gas-phase reaction ZnH(NEt2) → Zn(NEt2) + H / ωB97M(2)//PBE0-D3(BJ) / DH_298 (bond dissociation enthalpy) 347.3 kJ mol⁻¹
the gas-phase reaction BiMe2(NHtBu) → BiMe2 + NHtBu / CCSD(T)//PBE0-D3(BJ) (remark: not checked against measurements) / DH_298 (bond dissociation enthalpy) 215.3 kJ mol⁻¹
gas-phase reaction InBr3(py) → InBr3 + pyridine, py: pyridine / ωB97M(2)//PBE0-D3(BJ) (remark: this method missed its lab check) / DH_298 (bond dissociation enthalpy) 132.0 kJ mol⁻¹
gas-phase reaction Mo(NtBu)2I2 → Mo(NtBu)2I + I / PBE0-D3(BJ) / DH_298 (bond dissociation enthalpy) 289.0 kJ mol⁻¹ / reaction entropy change at 298 K, 1 bar 150 J/(mol K)
gas-phase reaction Sc(nacnac)3 → Sc(nacnac)2 + nacnac, nacnac: N,N'-dimethyl-2,4-pentanediiminato / ωB97M-V//PBE0-D3(BJ) (remark: not checked against measurements; the functionals disagree widely) / DH_298 (bond dissociation enthalpy) 437.7 kJ mol⁻¹ / free energy change ΔG for the reaction at 298 K, 1 bar 364 kJ mol⁻¹ / free energy change ΔG for the reaction at 500 K, 1 bar 315 kJ mol⁻¹ / free energy change ΔG for the reaction at 700 K, 1 bar 266 kJ mol⁻¹
gas-phase reaction InMe2(dmp) → InMe(dmp) + Me, dmp: 3-dimethylaminopropyl / ωB97M-V//PBE0-D3(BJ) (remark: not checked against measurements) / DH_298 (bond dissociation enthalpy) 280.5 kJ mol⁻¹ / free energy change ΔG for the reaction at 298 K, 1 bar 234 kJ mol⁻¹ / free energy change ΔG for the reaction at 500 K, 1 bar 202 kJ mol⁻¹ / free energy change ΔG for the reaction at 700 K, 1 bar 169 kJ mol⁻¹
gas-phase reaction SeMe(OSiMe3) → SeMe + OSiMe3 / PBE0-D3(BJ) (remark: not checked against measurements) / DH_298 (bond dissociation enthalpy) 263.5 kJ mol⁻¹ / reaction entropy change at 298 K, 1 bar 168 J/(mol K)
the gas-phase reaction CCl2 → CCl + Cl / PBE0-D3(BJ) / DH_298 (bond dissociation enthalpy) 328.2 kJ mol⁻¹ / reaction entropy change at 298 K, 1 bar 124 J/(mol K)